Simulation summary

Q: What does r2SCAN+rVV10 give for a (100)-oriented surface of SrPdAgSi2 (No. 119) (4.3 Å thick film)?
A: The work function Φ is 3.4 eV.